{"formula": "the aqueous cleavage of the Si-Ge bond of SiH2-Ge on an edge of a ten-atom cage cut from silicon and capped with H, as on a (100) face, with Si elsewhere (a cluster model of SiGe) by HF", "case": "3 further explicit waters, etchant at 1 mol/L, associative path", "xc": "ωB97M-V/SMD//B3LYP-D4", "remark": "this method missed its lab check; no saddle was found, so a constrained structure stands in for it", "Gibbs energy of the Si–Ge cleavage transition state (TS2) at 25 °C measured from the reactants at infinite separation [kJ mol⁻¹]": 94.6}
{"formula": "aqueous-phase hydrolysis of the Si-O linkage by water in the Si(OH)2F-OSiH3 cluster representing SiO2", "case": "associative pathway in pure water, 2 extra explicit H2O", "xc": "PBE0-D3(BJ)/SMD//B3LYP-D4", "remark": "this method missed its lab check; in ωB97M-V/SMD it lies below a neighboring minimum, so is no barrier from that side", "Gibbs energy ΔG of transition state 2 (transfer of hydrogen) relative to the infinitely separated reactants at 25 °C [kJ mol⁻¹]": 54.3, "Gibbs free energy of TS3 (H transfer) relative to the separated reactants at 25 °C [kJ mol⁻¹]": 52.3}
{"formula": "cleavage of the Ti-N bond by aqueous F⁻ in the TiF3-NHTi(OH)3 cluster model of an oxidized Ti nitride surface", "case": "explicit solvation by 3 further H2O, 1 mol dm⁻³ etchant, mechanism in which the metal first coordinates the new ligand", "xc": "PBE0-D3(BJ)/SMD//B3LYP-D4", "remark": "this method missed its lab check; no saddle was found, so a constrained structure stands in for it; includes the metal's uptake of water; the metal may hold too few waters; forms with a further bridge, which can be much lower, were left out", "Gibbs energy of the Ti–N cleavage transition state (TS2) at 25 °C measured from the reactants at infinite separation [kJ mol⁻¹]": -66.2}
{"formula": "breaking of the Ti-O bond by HF(aq) in titanium silicate modeled as the cluster TiF3-OSi(OH)3", "case": "explicit solvation by 3 further H2O, 1 mol dm⁻³ etchant, mechanism in which the metal first coordinates the new ligand", "xc": "PBE0-D3(BJ)/SMD//B3LYP-D4", "remark": "this method missed its lab check; in ωB97M-V/SMD it lies below a neighboring minimum, so is no barrier from that side; includes the metal's uptake of water; the metal may hold too few waters; forms with a further bridge, which can be much lower, were left out", "Gibbs energy ΔG of transition state 2 (transfer of hydrogen) relative to the infinitely separated reactants at 25 °C [kJ mol⁻¹]": -30.8}
{"formula": "cleavage of the Si–N bond by aqueous H2F3⁻ in the Si(CH3)(OH)2-NHSiH3 cluster model of SiCN", "case": "3 extra explicit H2O, [etchant] = 1 M, associative pathway", "xc": "ωB97M-V/C-PCM//B3LYP-D4", "remark": "this method missed its lab check; in ωB97M-V/SMD it lies below a neighboring minimum, so is no barrier from that side", "Gibbs energy of the Si–N cleavage transition state (TS2) at 25 °C measured from the reactants at infinite separation [kJ mol⁻¹]": 10.7}
{"formula": "Ge–O scission of Ge(OH)F2–OSiH3 (cluster model of SiGe oxide) by H2O2 in aqueous solution, O–O bond conserved", "case": "3 extra explicit H2O, [etchant] = 1 M, associative pathway", "xc": "LC-ωPBE-D3(BJ)/SMD//B3LYP-D4", "remark": "this method missed its lab check; in ωB97M-V/SMD it lies below a neighboring minimum, so is no barrier from that side", "Gibbs energy ΔG of transition state 2 (transfer of hydrogen) relative to the infinitely separated reactants at 25 °C [kJ mol⁻¹]": 13.9}
{"formula": "aqueous cleavage of the Si-Si bond of SiH2(NH2)-SiH3 (a cluster model of silicon-rich nitride) by HF", "case": "3 extra explicit H2O, [etchant] = 1 M, associative pathway", "xc": "LC-ωPBE-D3(BJ)/SMD//B3LYP-D4", "remark": "this method missed its lab check; in ωB97M-V/SMD it lies below a neighboring minimum, so is no barrier from that side; a structure keeps a stray imaginary mode", "ΔG of TS2 vs. separated reactants (Si–O formation, 25 °C) [kJ mol⁻¹]": 6.7}
{"formula": "silicon nitride wet-etch step in which H2O cleaves the Si-N bond of the model cluster Si(OH)3-NHSiH3 in aqueous solution", "case": "1 further explicit water, in pure water, associative path", "xc": "ωB97M-V/C-PCM//B3LYP-D4", "remark": "this method missed its lab check; in ωB97M-V/SMD it lies below a neighboring minimum, so is no barrier from that side", "Gibbs energy of the Si–N cleavage transition state (TS2) at 25 °C measured from the reactants at infinite separation [kJ mol⁻¹]": 24.0}